Simulation summary

Compound	Symmetry	System	Theory	Remark	Result
Ba-substituted polar orthorhombic Hf0.5Zr0.5O2 with Ba on 3.12% of cation sites and 1.56% of the O sites vacant to compensate it	-	Zr16Hf15BaO63 SQS supercell, one configuration, matched to the polar phase's (111) plane at -2% biaxial strain, own lowest-energy orientation	r²SCAN+rVV10	-	effective coordination number of O 3.3; mean bond length of O 2.123 Å
corundum (aluminum oxide)	-	vacant aluminum site complexed with a carbon-for-aluminum substitution, charge +1, spin 3/2, about C1 symmetry, nucleus: O with 3 Al at 1.87 to 1.94 Å, 9.38 Å from the atom with the most spin, mean of 2 alike	r²SCAN on HSE06 geometries	a state with opposed spins is lower; the ground state is unsure; in a test radical the isotropic part was over 25% off the all-electron value	isotropic ¹⁷O hyperfine coupling a -29.1 MHz; axial ¹⁷O hyperfine coupling b (A∥ = a + 2b) -35.9 MHz
α-cristobalite SiO2(101) slab with single (Q3) silanols at a coverage of 4.9 nm⁻²	-	C atom (in a molecule with no bond to the surface; bonded to H, C and N; one of 2 alike) of intact adsorbed imidazole, adsorbate coverage of 0.61 per nm²	HSE06 ΔSCF on r²SCAN+rVV10 geometries	not checked against measurements	core-level C 1s binding-energy shift (relative to C bonded to H, C and N in gaseous imidazole, a mean over 2 such atoms) -0.27 eV
C	Fd-3m	Mg on C's site next to interstitial H, charge -1, Cs symmetry, local vibrational mode: the 4th highest of 4, mostly of atoms other than the defect's H and Mg	DFT (r2SCAN)	may depend on the cell's size and k-points	harmonic wavenumber 1374 cm-1